Calculated properties

| Compound | Space group | System | Functional | Surface formation energy [J m⁻²] |
|---|---|---|---|---|
| (110)-oriented NdNiSb surface | #216 | spin-unpolarized | r2SCAN meta-GGA | 1.21 |
| (110)-oriented chalcopyrite MgSnSb2 surface | - | - | r²SCAN+rVV10 | 0.61 |